Simulation summary

At the RPBE on r²SCAN geometries level, a single interstitial Ir atom in a-W39Si23N38 (atom relaxed after insertion at the largest voids, unweighted mean over sites) (remark: the same calculation in r2SCAN missed its lab check; a learned potential made the glass; the glass settled further at some sites; single hops understate the barrier to diffusion) shows a barrier of the easiest single hop of 1.48 eV and a solution energy at the easiest hop's saddle (against bulk Ir) of 1.94 eV.
According to r²SCAN, an extra V atom in amorphous Ta36Si14N50 (relaxed from the largest voids, mean over sites) (remark: this method missed its lab check; a learned potential made the glass; the glass settled further at some sites; other atoms move most in some hops; single hops understate the barrier to diffusion) has a barrier of the easiest single hop of 1.26 eV and a solution energy at the easiest hop's saddle (against bulk V) of 0.59 eV.
At the RPBE on r²SCAN geometries level, a single interstitial Ti atom in a-W4N (atom relaxed after insertion at the largest voids, unweighted mean over sites) (remark: the same calculation in r2SCAN missed its lab check; a learned potential made the glass; other atoms move most in some hops; some hops don't start from their lowest state; some hops end in hardly any well; the glass settled further at some sites; single hops understate the barrier to diffusion) shows a barrier of the easiest single hop of 1.74 eV and a solution energy at the easiest hop's saddle (against bulk Ti) of 1.59 eV.
At the PBEsol on r²SCAN geometries level, an extra Cu atom in amorphous Ta40W35Si25 (relaxed from the largest voids, mean over sites) (remark: the same calculation in r2SCAN missed its lab check; a learned potential made the glass; other atoms move most in some hops; the glass settled further at some sites; single hops understate the barrier to diffusion) shows a barrier of the easiest single hop of 1.23 eV and a solution energy at the easiest hop's saddle (against bulk Cu) of 1.56 eV.
According to RPBE on r²SCAN geometries, a single interstitial Ru atom in a-Ta50N32O18 (atom relaxed after insertion at the largest voids, unweighted mean over sites) (remark: the same calculation in r2SCAN missed its lab check; a learned potential made the glass; other atoms move most in some hops; the glass settled further at some sites; single hops understate the barrier to diffusion) has a barrier of the easiest single hop of 1.48 eV and a solution energy at the easiest hop's saddle (against bulk Ru) of 2.28 eV.
According to PBEsol on r²SCAN geometries, a single interstitial Al atom in a-WN (atom relaxed after insertion at the largest voids, unweighted mean over sites) (remark: the same calculation in r2SCAN missed its lab check; a learned potential made the glass; other atoms move most in some hops; some hops don't start from their lowest state; single hops understate the barrier to diffusion) has a barrier of the easiest single hop of 1.46 eV and a solution energy at the easiest hop's saddle (against bulk Al) of 0.52 eV.
According to PBEsol on r²SCAN geometries, a single interstitial W atom in a-Ti37Al27C36 (atom relaxed after insertion at the largest voids, unweighted mean over sites) (remark: the same calculation in r2SCAN missed its lab check; a learned potential made the glass; other atoms move most in some hops; single hops understate the barrier to diffusion) has a barrier of the easiest single hop of 1.30 eV and a solution energy at the easiest hop's saddle (against bulk W) of 1.96 eV.
According to PBEsol on r²SCAN geometries, a single interstitial Au atom in a-Zr61Ni39 (atom relaxed after insertion at the largest voids, unweighted mean over sites) (remark: the same calculation in r2SCAN missed its lab check; a learned potential made the glass; single hops understate the barrier to diffusion) has a barrier of the easiest single hop of 0.91 eV.
At the PBEsol on r²SCAN geometries level, a single interstitial Al atom in a-W2N (atom relaxed after insertion at the largest voids, unweighted mean over sites) (remark: the same calculation in r2SCAN missed its lab check; a learned potential made the glass; other atoms move most in some hops; the glass settled further at some sites; single hops understate the barrier to diffusion) shows a barrier of the easiest single hop of 1.78 eV and a solution energy at the easiest hop's saddle (against bulk Al) of 1.49 eV.
According to RPBE on r²SCAN geometries, a single interstitial Mo atom in a-TaB2 (atom relaxed after insertion at the largest voids, unweighted mean over sites) (remark: the same calculation in r2SCAN missed its lab check; a learned potential made the glass; other atoms move most in some hops; single hops understate the barrier to diffusion) has a barrier of the easiest single hop of 2.57 eV and a solution energy at the easiest hop's saddle (against bulk Mo) of 2.92 eV.
According to r²SCAN, an extra La atom in amorphous TiN (relaxed from the largest voids, mean over sites) (remark: this method missed its lab check; a learned potential made the glass; single hops understate the barrier to diffusion) has a barrier of the easiest single hop of 2.20 eV and a solution energy at the easiest hop's saddle (against bulk La) of 2.82 eV.
According to PBEsol on r²SCAN geometries, an extra Mg atom in amorphous TiN (relaxed from the largest voids, mean over sites) (remark: the same calculation in r2SCAN missed its lab check; a learned potential made the glass; single hops understate the barrier to diffusion) has a barrier of the easiest single hop of 1.71 eV and a solution energy at the easiest hop's saddle (against bulk Mg) of 1.56 eV.
At the RPBE on r²SCAN geometries level, a single interstitial Si atom in a-W36Si14N50 (atom relaxed after insertion at the largest voids, unweighted mean over sites) (remark: the same calculation in r2SCAN missed its lab check; a learned potential made the glass; a lower path may be missing; other atoms move most in some hops; some hops don't start from their lowest state; single hops understate the barrier to diffusion) shows a barrier of the easiest single hop of 1.06 eV and a solution energy at the easiest hop's saddle (against bulk Si) of 1.36 eV.
According to r²SCAN, a single interstitial Ir atom in a-Ti38B25N37 (atom relaxed after insertion at the largest voids, unweighted mean over sites) (remark: this method missed its lab check; a learned potential made the glass; other atoms move most in some hops; the glass settled further at some sites; single hops understate the barrier to diffusion) has a barrier of the easiest single hop of 1.87 eV and a solution energy at the easiest hop's saddle (against bulk Ir) of 1.76 eV.
At the r²SCAN level, a single interstitial Cu atom in a-Hf41Si11N48 (atom relaxed after insertion at the largest voids, unweighted mean over sites) (remark: this method missed its lab check; a learned potential made the glass; other atoms move most in some hops; some hops don't start from their lowest state; single hops understate the barrier to diffusion) shows a barrier of the easiest single hop of 0.82 eV and a solution energy at the easiest hop's saddle (against bulk Cu) of 1.41 eV.
According to PBEsol on r²SCAN geometries, a single interstitial W atom in a-WN (atom relaxed after insertion at the largest voids, unweighted mean over sites) (remark: the same calculation in r2SCAN missed its lab check; a learned potential made the glass; single hops understate the barrier to diffusion) has a barrier of the easiest single hop of 1.46 eV and a solution energy at the easiest hop's saddle (against bulk W) of 1.68 eV.